Computed values

BiInPd (F-43m)
functional: HSE06
calculated band gap with SOC: 0.00 eV

InAuAgZr (F-43m)
functional: r2SCAN
average volume per atom: 19 Å³/atom